First-principles data

α-quartz SiO2, nearest-neighbor C_Si–Na_i pair, charge +1, C1 symmetry, local vibrational mode: the highest of 5, in a phonon gap
functional: PBEsol at r²SCAN's lattice
remark: its lab check passed, but had no case like this
ν_harm: 1004 cm^-1

hydroxylated α-Al2O3(0001) (15.3 bridging OH/nm²), band of the O-H stretch of weakly hydrogen-bonded OH bonded to two Al (the higher in wavenumber of 2 such; 2 modes per cell) at the reacting site after the step O-H* + MoOCl4 → O-MoOCl3* + HCl, 1.4 nm² surface cell
functional: r²SCAN+rVV10
remark: such values missed their lab check in r2SCAN+rVV10; the product may have lower forms
intensity-weighted band center in the harmonic approximation: 3714 cm^-1
harmonic frequency with H replaced by D: 2704 cm^-1

wurtzite GaN (space group P63mc), Si on Ga's site, charge +1, C3v symmetry, local vibrational mode: the 2nd highest of 5, mostly of atoms other than the defect's Si
functional: HSE06 at r²SCAN's lattice
remark: may lie within the host's longitudinal optical band
ν_harm: 776 cm^-1

otherwise hydrogen-covered silicon (110) face, band of the Si-H stretch of SiH bonded to three Si (2 modes per cell) at the reacting site after the step Si2H6(g) → SiH3* + SiH3* (at two bonded surface atoms (bare Ge and bare Ge)), 1.3 nm² surface cell
functional: r²SCAN+rVV10
remark: the product may have lower forms
intensity-weighted band center in the harmonic approximation: 2161 cm^-1
Morse estimate of the anharmonic vibrational wave number: 2082 cm^-1
harmonic frequency with H replaced by D: 1554 cm^-1